Compound, Symmetry, Method, Remark, "Energy of mixing ΔE_mix (reference states: Zr₂SSe₃ and Ge₂SSe₃, both in space group P-1) [meV atom⁻¹]"
ZrGe₃S₂Se₆, No. 1, rev-vdW-DF2, doubtful: the cell and its end members may not have kept one structure, 48.66